Calculated properties

* indium(II) sulfide (InS) (space group P-6m2): PBE0 theoretical band gap 2.14 eV [experiment: InS (orthorhombic, Pnnm): band gap 2.07 eV (4.2 K)]
* SnSiO4 (space group Cc), -1.2% uniaxial strain along [010]: LAK theoretical band gap 3.67 eV
* KLaSn2O6 (space group P4/mmm), biaxial ε∥ = +0.5%, (110) plane: HSE06@PBE theoretical band gap 3.46 eV
* BaCaAu2Si2 (space group Pmm2), under uniaxial strain of -4.5% in the [001] direction, other dimensions fixed: DFT (PBEsol) theoretical band gap 0.00 eV
* thallium monochloride (TlCl) (space group Fm-3m): HSE06@PBE theoretical band gap 3.30 eV [experiment: TlCl (CsCl structure, Pm-3m): band gap 3.25 eV (4.2 K, indirect, X6+ to R6-)]
* Li2GaAlO4 (space group C2/m), biaxial ε∥ = +2%, (001) plane: DFT (PBEsol) theoretical band gap 4.36 eV
* Sn3S2Se4 (space group R3), at 2 GPa: GW (G0W0@PBE) theoretical band gap 0.78 eV
* In4AlP2As3 (space group I-4m2): DFT (LDA) theoretical band gap 0.24 eV
* NaAuBr2 (space group R-3m), at 2 GPa: HSE06@PBE theoretical band gap 1.94 eV
* ferrite (elemental iron), at 8 GPa: DFT (r2SCAN) theoretical band gap 0.00 eV [experiment: Fe (Im-3m) at ambient pressure: band gap 0 eV (a metal, no gap)]
* Co3NiSi4 (space group R3), under biaxial strain of -3% in the (0001) plane, other dimensions fixed: DFT (PBEsol) theoretical band gap 0.00 eV
* Hf2ZrTiO8 (space group Pm): DFT (PBEsol) theoretical band gap 3.05 eV